{"compound": "LiAgCdSiSe3Te", "space_group": "P1, no. 1", "method": "GW (G0W0@HSE06)", "calculated Eg [eV]": 2.2}
{"compound": "SnCdSeTe", "space_group": "P63mc, no. 186", "method": "r2SCAN+rVV10+SOC", "calculated Eg [eV]": 0.5}
{"compound": "CsPbO6I", "space_group": "P312, no. 149", "system": "at a pressure of 5 GPa", "method": "PBEsol", "remark": "without LO-TO splitting", "ω_max(Γ) [cm-1]": 674}
{"compound": "PtBiTe", "space_group": "Pmn21", "system": "on the lattice of PtSbTe", "method": "HISS", "calculated Eg [eV]": 0.0, "lab value": "unstrained PtBiTe (pyrite type): band gap = 0 eV (a metal, no gap)"}